## C<sub>10</sub>H<sub>2</sub>Br<sub>2</sub>O<sub>2</sub>S<sub>2</sub> (space group C2/c)
DFT (LDA) results
theoretical energy band gap: 0.8 eV

## EuPtAs<sub>2</sub> (space group Cmcm)
DFT-PBEsol results
net spin moment: 1.7 μB per atom

## Sr<sub>4</sub>Sn<sub>3</sub>O<sub>10</sub> (space group I4/mmm), +0.8% biaxial strain in the (100) plane
r2SCAN+rVV10 results
hole effective mass (harmonic mean over directions): 1.275 m0

## HgMg<sub>4</sub>Se<sub>2</sub>Te<sub>3</sub> (space group R3m), +0.8% uniaxial strain along [11-20]
DFT-PBEsol results
hole effective mass (harmonic mean over directions): 0.235 m0
strain energy E<sub>s</sub>: 0.223 meV per atom
stress along the uniaxial loading direction (positive for tension): 0.296 GPa

## GaAl<sub>5</sub>P<sub>5</sub>As (space group P3m1), -3.6% biaxial strain in the (0001) plane, other dimensions held
PET-OMAD-S (machine-learned potential) results
strain energy E<sub>s</sub>: 35.41 meV per atom
direction-averaged in-plane stress σ<sub>ip</sub> (positive for tension): -8.166 GPa

## KHf<sub>2</sub>PbO<sub>6</sub> (space group C2/c)
DFT (r2SCAN) results
unit-cell edge length a: 12.25 Å
b lattice parameter: 9.758 Å
lattice parameter c: 6.033 Å
mass per unit volume: 6.668 g/cm^3
mean NN distance: 2.091 Å
lattice parameter β (conventional cell): 104.9 °

## GaAsO<sub>4</sub> (space group C222<sub>1</sub>)
DFT-PBEsol results
elastic-constant Debye temperature T<sub>D</sub>: 292.9 K

## Be<sub>2</sub>CuAlTe<sub>4</sub> (space group I-42m)
TASK results
electron band mass: 0.41 m0

## Mg<sub>7</sub>In (space group P-6m2)
DFT (r2SCAN) results
unit-cell edge length a: 6.332 Å
lattice parameter c: 5.145 Å
mass per unit volume: 2.648 g/cm^3
mean NN distance: 3.150 Å

## HoTlSe<sub>2</sub> (space group R-3m)
PET-OMat-S (machine-learned potential) results
cell volume per atom: 29 Å^3/atom

## Ti<sub>2</sub>CSb (space group P6<sub>3</sub>/mmc)
AM05 results
E<sub>f</sub>: -0.8 eV atom⁻¹

## La<sub>3</sub>MnSb<sub>5</sub> (space group P6<sub>3</sub>/mcm)
DFT (r2SCAN) results
DOS within ~0.4 eV of E<sub>F</sub>: 0.436 states/eV per atom
near-E<sub>F</sub> spin polarization: 28.50 %
largest atomic spin magnetic moment: 3.776 μ_B

## KScIn<sub>2</sub>Br<sub>6</sub> (space group R3)
PET-OMat-S (machine-learned potential) results
second-order elastic constant C<sub>44</sub>: 5.22 GPa
ν<sub>H</sub>: 0.379
polycrystalline longitudinal sound velocity: 2.138 km s⁻¹
speed of sound (shear waves, polycrystal): 0.944 km s⁻¹
elastic-constant Debye temperature T<sub>D</sub>: 94.50 K

## BiOF (space group R-3m)
DFT-PBEsol results
mass per unit volume: 8.847 g/cm^3
mean NN distance: 2.330 Å
unit-cell edge length a: 3.966 Å
lattice parameter c: 20.17 Å
Bi-site bond length averaged over the 8 nearest neighbours: 2.463 Å
measured: BiOF (zavaritskite, P4/nmm): density = 9 g/cm³ (synthetic)

## CdPtF<sub>6</sub> (space group P-31c)
DD-r2SCANH results
theoretical energy band gap: 6.8 eV

## BaLa<sub>2</sub>PdO<sub>5</sub> (space group P4/mbm)
mTASK results
remark: doubtful
electron band mass: 5.01 m0

## W<sub>3</sub>Se<sub>3</sub>S<sub>2</sub>Te (space group Cm)
vdW-DF-cx results
electron band mass: 0.60 m0

## CsRbZn<sub>2</sub>SbP (space group P-3m1)
DFT-PBEsol results
unit-cell edge length a: 4.334 Å
lattice parameter c: 22.54 Å
mass per unit volume: 4.548 g/cm^3
mean NN distance: 2.907 Å

## Hf<sub>2</sub>Co<sub>3</sub>NiSi<sub>4</sub> (space group P-4m2)
DFT-PBEsol results
net spin moment: 0.1 μB per atom

## RbLiGeF<sub>6</sub> (space group P312), +2% biaxial strain in the (11-20) plane
DFT-PBEsol results
threshold energy for strong absorption (10 per micrometer): 6.975 eV
optical reflectance for 589 nm light: 3.042 %
n(589 nm): 1.423
extinction coefficient k at 589 nm: 0.000
n(193 nm): 1.618
extinction coefficient k at 193 nm: 0.010

## AlO (space group Imm2), -3% biaxial strain in the (010) plane, other dimensions held
hybrid DFT (HSE06) results
mean NN distance: 1.778 Å
shortest Al nearest-neighbour distance: 1.778 Å
longest Al bond length in the first coordination shell: 1.780 Å

## Gd<sub>2</sub>Pd<sub>6</sub>In (space group P-3m1), +1.5% uniaxial strain along [0001]
PET-OMat-S (machine-learned potential) results
cell volume per atom: 20 Å^3/atom

## MgZn<sub>5</sub>Se<sub>2</sub>Te<sub>4</sub> (space group P3m1)
DFT-PBEsol results
remark: without LO-TO splitting
top zone-centre optical mode: 303 cm-1

## In<sub>5</sub>P<sub>2</sub>Sb<sub>3</sub> (space group Immm)
DFT (r2SCAN) results
longest P bond length in the first coordination shell: 2.927 Å

## Mg<sub>3</sub>SnSSe<sub>3</sub> (space group Cm)
MACE-MPA-0 (machine-learned potential) results
lowest optical phonon frequency at Γ (imaginary shown as negative): 74.50 cm-1

## ScIrFeB<sub>2</sub> (space group I-4m2)
DFT (r2SCAN) results
DOS within ~0.2 eV of E<sub>F</sub>: 0.399 states/eV per atom
near-E<sub>F</sub> spin polarization: -10.92 %
largest atomic spin magnetic moment: 2.319 μ_B

## TiCu2Al (space group Fm-3m), +2.4% biaxial strain in the (111) plane, other dimensions held
DFT (LDA) results
DOS within ~0.2 eV of E<sub>F</sub>: 0.461 states/eV per atom
Fermi velocity averaged over the Fermi surface: 4.623 10⁵ m/s

## Rb2NiH4 (space group I4/mmm)
PET-OMat-S (machine-learned potential) results
cell volume per atom: 20 Å^3/atom

## Hf4Co2Cu (space group R-3m), -2.4% uniaxial strain along [0001]
DFT-PBEsol results
DOS within ~0.2 eV of E<sub>F</sub>: 1.025 states/eV per atom
strain energy E<sub>s</sub>: 3.595 meV per atom
stress along the uniaxial loading direction (positive for tension): -2.803 GPa

## Zr<sub>2</sub>Ga<sub>3</sub> (space group Cmcm)
DFT (r2SCAN) results
E<sub>f</sub>: -0.6 eV atom⁻¹

## Nd2Co2Al (space group Immm), at 5 GPa
SOGGA results
remark: doubtful
near-E<sub>F</sub> spin polarization: 76.63 %
largest atomic spin magnetic moment: 2.978 μ_B

## HfSn<sub>3</sub>S<sub>7</sub>Se (space group R3m), -2.4% biaxial strain in the (0001) plane, other dimensions held
SCAN results
hole effective mass (harmonic mean over directions): 0.803 m0